DFT-PBEsol predicts that In4Sb3As (P-43m) has a mixing enthalpy with respect to F-43m InSb and F-43m InAs of 14.84 meV/atom.
DFT-PBE predicts that In4SbAs3 (P-43m) has a mixing enthalpy with respect to F-43m InSb and F-43m InAs of 16.97 meV/atom.
DFT-PBEsol predicts that In2SbAs (P-4m2) has a mixing enthalpy with respect to F-43m InSb and F-43m InAs of 20.81 meV/atom.